DFT results

Formula, Space group, System, Theory, Remark, Result
gas-phase reaction [In(OiPr)3]2 → 2 In(OiPr)3, -, -, r2SCAN-D4//PBE0-D3(BJ), not checked against measurements, reaction enthalpy for dissociation at 298 K 220.4 kJ mol⁻¹
4H-SiC, -, "F_{i}-B_{C} associate, polytype 4H, defect charge 0, C position with 4-fold Si coordination at 1.89 Å", DFT (r2SCAN), such values missed their lab check, "C 1s ΔBE (initial state, defective minus perfect crystal, 2-atom average at 2.9 Å from the defect center) 0.01 eV; C 1s ΔBE (initial state, defective minus perfect crystal, 2-atom average at 3.0 Å from the defect center) -0.12 eV; defect-induced change in the 1s binding energy of one carbon atom 3.1 Å from the center of the defect (initial-state model, relative to the perfect crystal) 0.22 eV; defect-induced change in the 1s binding energy of one carbon atom 3.4 Å from the center of the defect (initial-state model, relative to the perfect crystal) -0.33 eV; C 1s ΔBE (initial state, defective minus perfect crystal, 2-atom average at 3.5 Å from the defect center) -0.15 eV; defect-induced change in the 1s binding energy of one carbon atom 4.8 Å from the center of the defect (initial-state model, relative to the perfect crystal) 0.50 eV"
low-density amorphous structure of InGaZnO4 at 5.24 grams per cubic centimetre, -, "O atom (bonded to 1 In and 2 Ga at 1.85 to 2.18 Å), melt-quench model no. 3, without defects", LAK on r2SCAN geometries, such values missed their lab check; a learned potential made the glass, C_Q(¹⁷O) 4.05 MHz
TiN, Fm-3m, "under a constant hydrostatic pressure of 4 GPa, in tension along [111], other stresses relaxed, stress and strain counted from the hydrostatic state", DFT (r2SCAN), past the first instability in r2SCAN, minimum acoustic wave modulus ρv_min² (17.5% strain in tension) 37.0 GPa; minimum acoustic wave modulus ρv_min² (20% strain in tension) 6.9 GPa; minimum acoustic wave modulus ρv_min² (22.5% strain in tension) -24.3 GPa; minimum acoustic wave modulus ρv_min² (25% strain in tension) -53.7 GPa; minimum acoustic wave modulus ρv_min² (37.5% strain in tension) -148.4 GPa
dimer-reconstructed Si(100)-(2×1) surface with each dimer atom capped by one Cl, -, "etch step Cl(g) → Cl (on the site's own Si), with the surface's Ge-Si (the named bond) parted (the first reaction of Cl• near the Si-Ge back bond of (*Ge)(*Si)SiCl2; once the site has reacted with 1 Cl2; Ge in place of one of the site's Si neighbours), 1.18 nm² supercell", r2SCAN+rVV10, includes the strain of a crowded layer; the path was followed in a higher electronic state, "length of the Si–Cl bond formed in the reaction, in the product geometry 2.05 Å"
ZB GaAs, -, "point defect P_{Ga}, +2 charge state, 1 × 10²⁰ defects per cm³, at 300 K within the relaxation time approximation, excluding scattering by free carriers", HSE06 (partly with r2SCAN force constants) + T-matrix and Boltzmann transport, the same calculation in r2SCAN missed its lab check on dopants that give free carriers; the defect's scattering is probably a little low, vibrational frequency below which modes carry 50% of the phonon heat flux 1.5 THz; phonon mean free path at 50% cumulative thermal conductivity 300 nm
orthorhombic TiSi, Pnma, "point defect Ti_{i}, with one Si atom displaced off-site", DFT (PBEsol), it's magnetic in only some functionals, "local magnetic moment of the Ti defect atom, positive when parallel to the cell's total moment 0.00 μ_B"
gaseous IrF3, -, name: iridium trifluoride, r2SCAN-D4//ωB97X-D3(BJ), not checked against measurements; a ground state's spin is unsure, adiabatic IP 10.63 eV; adiabatic electron affinity (EA_a) 2.77 eV; anion vertical detachment energy 3.22 eV